[r2SCAN+rVV10 + harmonic transition-state theory on rescaled rev-vdW-DF2 geometries and vibrations] O diffusion from a deeper to a shallower site at Ni/Si-terminated NiSi(111), axes b < a < c, 1.3 O atoms/nm², from its most stable site 2.15 to 4.3 Å deep to that up to 2.15 Å deep (remark: not checked against measurements; a lower minimum on the inner side makes the barrier from there higher; rough, as the saddle is mainly a motion of other atoms; the saddle leads to a state with a displaced host atom): lg(k/s⁻¹) at 200 °C = 5.4, lg(k/s⁻¹) at 300 °C = 6.7, lg(k/s⁻¹) at 400 °C = 7.6
[BEEF-vdW + harmonic transition-state theory on rescaled rev-vdW-DF2 geometries and vibrations] N penetration into Rh(111), adsorbed nitrogen at 5.3 atoms per nm² (3 per cell), only the most loosely bound atom below the surface, moving from its most favorable site at most 2.15 Å deep to the most favorable one between 2.15 and 4.3 Å deep (remark: not checked against measurements): lg(k/s⁻¹) at 200 °C = -7.4, lg(k/s⁻¹) at 300 °C = -3.8, lg(k/s⁻¹) at 400 °C = -1.3
[RPBE + harmonic transition-state theory on rescaled rev-vdW-DF2 geometries and vibrations] outward hydrogen transport at the (111)-oriented iridium surface, the most weakly bound atom of an adsorbed layer of 15.5 H atoms/nm² (9 per cell), with the others left on the surface, from its most stable site 2.15 to 4.3 Å deep to that up to 2.15 Å deep, no tunneling (remark: not checked against measurements): lg(k/s⁻¹) at 200 °C = 8.5, lg(k/s⁻¹) at 300 °C = 9.1, lg(k/s⁻¹) at 400 °C = 9.6